Calculated properties

SnPbSi$_{4}$C$_{5}$Ge [#6] by AM05 (remark: doubtful) -> near-Fermi-level density of states (DOS, window half-width ≈ 0.4 eV) 0.132 states/eV per atom
Hf$_{3}$ZrN$_{4}$ [#221], $\mathrm{Ta_{Zr}}$, 1 in 4 by DFT (PBE) -> substitution energy 1.71 eV
CuScAsCl [#160], two-dimensional crystal, 2 layers by DFT (r2SCAN) (remark: doubtful) -> work function 3.76 eV
sapphire (aluminum(III) oxide), $\mathrm{Zr_{Al}}$, 1 in 16 by DFT (PBE) -> a 4.872 Å, cell length c 13.24 Å, mean distance between the dopant and its 6 nearest neighbours 2.141 Å, atomic volume change ΔΩ/Ω$_{0}$ 3.447 %
Si3C2Ge [Imm2] by PET-OMAD-S (machine-learned potential) -> volume 13.1 Å3/atom
Al$_{3}$Ag [#221] by DFT (PBE) -> near-Fermi-level density of states (DOS, window half-width ≈ 0.4 eV) 0.396 states/eV per atom
FeNi2Br6 [C2/m], sheet, 2 layers by DFT (PBEsol) -> net magnetization 0.89 μB per atom
Co, (001) film, about 14 Å thick, with Ni for the outermost Co by DFT (PBEsol) -> near-Fermi-level density of states (DOS, window half-width ≈ 0.2 eV) 1.209 states/eV per atom, near-E$_{F}$ spin polarization -74.11 %, maximum local spin moment 1.694 μ_B
rock-salt TiC [Fm-3m], (001) surface, 13.0 Å film by PET-OMAD-S (machine-learned potential) -> γ$_{surf}$ 1.96 J/m^2; vs experiment: TiC (Fm-3m): mean surface energy 1.19 J/m² (polycrystal)
ZB indium monophosphide, (110) face, 10.5 Å film by revTPSS -> CBM depth below vacuum 4.07 eV; vs experiment: electron affinity 4.38 eV (single crystal, (110) face, photoelectric threshold minus gap)
anticotunnite sodium monosulfide, (010) face, 10.8 Å film by DFT (PBEsol) (remark: doubtful: it includes the strain energy of another functional's geometry) -> γ$_{surf}$ 0.45 J/m^2
B1 silver monobromide, neutral $\mathrm{Ag_{i}}$, 32-atom cell by DFT (r2SCAN) -> largest displacement magnitude among host-lattice atoms 0.280 Å
ZrTaC$_{2}$ [#166], (11$\bar{2}$0) face, 6.4 Å film by DFT (PBEsol) -> γ$_{surf}$ 3.54 J/m^2
CoPd [#12], (001) face, 17.5 Å film by MACE-MPA-0 (machine-learned potential) -> γ$_{surf}$ 1.70 J/m^2
Ti$_{2}$CSn MAX phase, neutral $\mathrm{Vac_{Sn}}$, 32-atom cell by DFT (PBEsol) -> near-Fermi-level density of states (DOS, window half-width ≈ 0.4 eV) 0.548 states/eV per atom
TiTaS$_{2}$ [#44], (100) face, 6.6 Å film by DFT (PBEsol) (remark: doubtful: it includes the strain energy of another functional's geometry) -> γ$_{surf}$ 1.81 J/m^2
ScMnNi2P2 [Pmc21], (010) surface, 13.7 Å film by DFT (PBE) -> net magnetization 0.51 μB per atom
Ga$_{2}$S$_{3}$ (digallium trisulfide) [#148], (11$\bar{2}$0) face, 9.3 Å film by DFT (PBE) (remark: doubtful: the cells may differ in a second way, such as a distortion that only some of them made, so their differences needn't come from the stated change) -> CBM depth below vacuum 5.22 eV
TiGeO$_{4}$ [#65] by BLYP -> theoretical direct band gap 1.108 eV
TiSn$_{3}$S$_{7}$Se [#8], $\mathrm{Al_{Sn}}$ (next to 6 S), 1 in 6 by DFT (r2SCAN) -> substitution energy -0.85 eV
RhPd2 [P-3m1], (0001) surface, 20.2 Å film by DFT (PBE) -> γ$_{surf}$ 1.33 J/m^2
In$_{2}$AlP$_{2}$Sb [#44], (010) face, 4.2 Å film by DFT (PBE) (remark: doubtful: it includes the strain energy of another functional's geometry) -> γ$_{surf}$ 0.43 J/m^2
PdAu, (11$\bar{2}$0)-cut slab, about 7 Å thick ({110} on the underlying cubic axes), with Ni for the outermost Pd by DFT (PBE) -> near-Fermi-level density of states (DOS, window half-width ≈ 0.2 eV) 0.830 states/eV per atom, near-E$_{F}$ spin polarization -55.13 %, maximum local spin moment 0.869 μ_B
magnesite (magnesium carbonate), $\mathrm{Co_{Mg}}$, 1 in 8 by DFT (r2SCAN) -> theoretical largest energy gap near the Fermi level 1.902 eV, theoretical E$_{gap}$ (HOMO-LUMO) 1.902 eV
Nb$_{2}$S$_{5}$ [#59], two-dimensional crystal, 1 layer by r2SCAN+D3(BJ) -> theoretical direct band gap 1.077 eV
Sc$_{2}$InGaO$_{6}$ [#146] by r2SCAN0 -> theoretical band gap E$_{g}$ 6.08 eV
RhCo4 [I4/m] by DFT (PBEsol) -> a 5.615 Å, cell length c 3.548 Å, density 10.05 g/cm³, mean nearest-neighbour (NN) spacing 2.454 Å, shortest nearest-neighbor distance 2.438 Å
monoclinic AlAsGa2InP3 [Pm, #6] by DFT (PBE) -> harmonic mean of the directional hole effective masses 0.172 m0, mixing enthalpy with respect to Amm2 In$_{2}$Ga$_{2}$P$_{3}$As and Amm2 Al$_{2}$Ga$_{2}$P$_{3}$As 11.49 meV atom⁻¹
Nb2CO [P-6m2] by SevenNet-0 (machine-learned potential) -> E$_{form}$ -0.88 eV/atom
GeCr$_{2}$SiSe$_{6}$, $\mathrm{Ga_{Si}}$ in a sheet, 1 in 4 by DFT (PBE) -> a 6.353 Å, vertical distance between the top and bottom atoms 3.265 Å, mean distance between the dopant and its 4 nearest neighbours 2.417 Å, change in the in-plane area per atom 1.035 %
InZrCN [#123], (110) face, 9.3 Å film by DFT (LDA) -> near-Fermi-level density of states (DOS, window half-width ≈ 0.2 eV) 0.211 states/eV per atom
In$_{2}$Ga$_{8}$As$_{5}$Sb$_{5}$ [#1], neutral $\mathrm{Vac_{As}}$ (site 2 of 5), 40-atom cell, from the pure elements by WC (remark: doubtful: it includes the strain energy of another functional's geometry) -> formation enthalpy 2.45 eV